Calculations on a Zn atom (bonded to 4 O; 3.12 Å from the defect) at interstitial H (charge +1; as a hydroxyl; nearest metals Zn at 2.3 Å, Zn at 2.5 Å, Ga at 2.6 Å, Zn at 2.8 Å and Ga at 2.9 Å) in amorphous gallium zinc oxide with an atomic Ga:Zn ratio of 1:2 with LAK on r²SCAN geometries (remark: such values missed their lab check; a learned potential made the glass; includes a lasting rearrangement of the glass) yield an electric quadrupole interaction constant C_Q(⁶⁷Zn) of 25.9 MHz.